| crystal | case | method | remark | result |
|---|---|---|---|---|
| As_Cu defect 1.0 Å beneath the Al-terminated (001) surface of θ-CuAl2 | arsenic relaxes away from the ideal site | r2SCAN+rVV10 on rescaled rev-vdW-DF2 geometries | the same calculation in rev-vdW-DF2 missed its lab check on pure metals | As-on-Cu defect formation energy E_f (chemical potentials: gas-phase AsH3 − 3/2 H2 for As, elemental solid for Cu) -1.02 eV; energy of segregation from the corresponding site 3.5 Å deep to this site (negative if favorable) -2.05 eV |
| Al substituting for one Mo atom at a depth of 0.7 Å in Mo(111) | - | RPBE on rescaled rev-vdW-DF2 geometries | the same calculation in rev-vdW-DF2 missed its lab check on pure metals | ΔE_sub (Al from Al(s), Mo to Mo(s)) -0.70 eV; energy of segregation from the corresponding site 5.2 Å deep to this site (negative if favorable) -0.60 eV |
| Pd substituting for one Ir atom at a depth of 4.4 Å in Ir(111) | - | r2SCAN+rVV10 on rescaled rev-vdW-DF2 geometries | the same calculation in rev-vdW-DF2 missed its lab check on pure metals | ΔE_sub (Pd from Pd(s), Ir to Ir(s)) 0.43 eV |
| B in place of one Al atom 2.1 Å below the Al/Ru-terminated RuAl(110) surface | - | rev-vdW-DF2 | this method missed its lab check on pure metals | B-on-Al defect formation energy E_f (chemical potentials: gas-phase BH3 − 3/2 H2 for B, elemental solid for Al) 0.69 eV; energy of segregation from the corresponding site 4.2 Å deep to this site (negative if favorable) -0.23 eV |
| F in place of one Al atom in the top plane of the Al-terminated γ-TiAl(110) surface | indices of the four-atom cell, F relaxes off the site | BEEF-vdW on rescaled rev-vdW-DF2 geometries | the same calculation in rev-vdW-DF2 missed its lab check on pure metals | F-for-Al substitutional energy with μ(F) = E(HF, gas) − ½E(H2, gas) and μ(Al) = E(solid Al) per atom -0.42 eV; energy of segregation from the corresponding site 5.5 Å deep to this site (negative if favorable) -2.25 eV |
| Sb_Zr in ZrSi2(021) (Si-terminated, site depth 4.3 Å) | axes c < a < b | r2SCAN+rVV10 on rescaled rev-vdW-DF2 geometries | the same calculation in rev-vdW-DF2 missed its lab check on pure metals | Sb-on-Zr defect formation energy E_f (chemical potentials: gas-phase SbH3 − 3/2 H2 for Sb, elemental solid for Zr) 4.16 eV |
| single Ga_Si defect 0.4 Å beneath the Si-terminated NbSi2(10-12) surface | - | r2SCAN+rVV10 on rescaled rev-vdW-DF2 geometries | the same calculation in rev-vdW-DF2 missed its lab check on pure metals | Ga-on-Si defect formation energy E_f (chemical potentials: gas-phase GaH3 − 3/2 H2 for Ga, elemental solid for Si) -1.36 eV; energy of segregation from the corresponding site 4.1 Å deep to this site (negative if favorable) -0.32 eV |
| Ge in place of one Cu atom 5.4 Å below the Cu(100) surface | - | r2SCAN+rVV10 on rescaled rev-vdW-DF2 geometries | the same calculation in rev-vdW-DF2 missed its lab check on pure metals | ΔE_sub (Ge from Ge(s), Cu to Cu(s)) -0.03 eV |